At the rev-vdW-DF2 level, Cd2Pd (space group I4/mmm) shows a near-Fermi-level density of states (DOS, window half-width ≈ 0.2 eV) of 0.361 states/eV per atom and a Fermi-surface average of v_F of 9.650 10⁵ m/s.

According to GGA-PBE, tetragonal LuInAl2As4 (space group P4/mmm, No. 123) has a near-Fermi-level density of states (DOS, window half-width ≈ 0.2 eV) of 0.328 states/eV per atom.